First-principles data

With GGA-PBEsol, we obtain for tin as a solute on the (0001) face of ruthenium (Ru) (space group No. 194) (unreconstructed, with the A step (close-packed, with a square microfacet), on the vicinal (01-19) surface with terraces 10.5 Å wide on average, between A and B steps in turn, one Sn per 8.1 Å of step, with Sn attached to the step as an adatom) a z − z(unrelaxed step edge) of 0.08 Å, a lateral offset from the unrelaxed step edge toward the lower terrace of 2.32 Å and a shortest tin-ruthenium distance of 2.74 Å.
Calculations on the S adatom on the (111) surface of platinum (Pt) (space group No. 225) (unreconstructed, with the A step (close-packed, with a square microfacet), on the vicinal (557) surface with terraces 13.6 Å wide, one S per 8.3 Å of step, with S at the step, bonded to 2 Pt of the step's edge) with GGA-PBEsol yield a z − z(unrelaxed step edge) of 1.38 Å, a lateral offset from the unrelaxed step edge toward the lower terrace of 0.56 Å and a shortest sulfur-platinum distance of 2.19 Å.
With GGA-PBEsol, we obtain for tungsten as a solute on the (100) face of copper (Cu) (space group No. 225) (unreconstructed, with the step along [011], on the vicinal (9 -1 1) surface with terraces 11.4 Å wide, one W per 7.6 Å of step, with W in place of a step-edge Cu atom) a z − z(unrelaxed step edge) of -0.03 Å, a lateral offset from the unrelaxed step edge toward the lower terrace of -0.10 Å and a shortest tungsten-copper distance of 2.50 Å.
Calculations on the Cl adatom on the (111) surface of silver (Ag) (space group No. 225) (unreconstructed, with the B step (close-packed, with a triangular microfacet), on the vicinal (332) surface with terraces 13.2 Å wide, one Cl per 8.6 Å of step, with Cl at the step, bonded to 2 Ag of the step's edge) with GGA-PBEsol yield a z − z(unrelaxed step edge) of 1.73 Å, a lateral offset from the unrelaxed step edge toward the lower terrace of 0.73 Å and a shortest chlorine-silver distance of 2.46 Å.
With GGA-PBEsol, we obtain for ruthenium as a solute on the (110) face of molybdenum (Mo) (space group No. 229) (unreconstructed, with the step along [1-11], on the vicinal (5 4 -1) surface with terraces 11.5 Å wide, one Ru per 8.1 Å of step, with Ru in place of a top-layer Mo atom at the step's foot) a z − z(unrelaxed step edge) of -2.21 Å, a lateral offset from the unrelaxed step edge toward the lower terrace of 1.32 Å and a shortest ruthenium-molybdenum distance of 2.59 Å.
With GGA-PBEsol, we obtain for the S adatom on the (111) surface of nickel (Ni) (space group No. 225) (unreconstructed, with the A step (close-packed, with a square microfacet), on the vicinal (557) surface with terraces 12.0 Å wide, one S per 7.3 Å of step, with S at the step, in an fcc hollow, bonded to 1 Ni of the step's edge and 2 Ni of the terrace) a z − z(unrelaxed step edge) of 1.51 Å, a lateral offset from the unrelaxed step edge toward the lower terrace of -1.32 Å and a shortest sulfur-nickel distance of 2.10 Å.
With GGA-PBEsol, we obtain for nickel as a solute on the (111) face of rhodium (Rh) (space group No. 225) (unreconstructed, with the B step (close-packed, with a triangular microfacet), on the vicinal (332) surface with terraces 12.3 Å wide, one Ni per 8.0 Å of step, with Ni attached to the step as an adatom) a z − z(unrelaxed step edge) of -0.27 Å, a lateral offset from the unrelaxed step edge toward the lower terrace of 2.11 Å and a shortest nickel-rhodium distance of 2.38 Å.